Formula & Space group & System & Method & Result \\
\hline
hexagonal Y$_2$PdAs$_2$ & P6$_3$mc, hexagonal & - & v2-sregTM & electronic density of states near the Fermi level (within about 0.2 eV) 0.225 states/eV per atom \\
monoclinic Zr$_2$Ni$_7$(001) & C2/m, monoclinic & 17.9 Å film & r2SCAN & γ$_{surf}$ 2.36 J m⁻² \\